Pt2Ge (P63/mmc, No. 194); r²SCAN; DOS within ~0.2 eV of EF 0.482 states/eV per atom
A15 Mo3Si (Pm-3n, No. 223); PW91; DOS within ~0.2 eV of EF 0.493 states/eV per atom